Compound & Space group & Theory & Density of states within about 0.2 eV of the Fermi level [states/eV per atom] & Mean Fermi velocity [10⁵ m/s] \\
\hline
CoRuAl$_{2}$ intermetallic & P4/mmm & GGA-PBE & 0.534 & 4.133 \\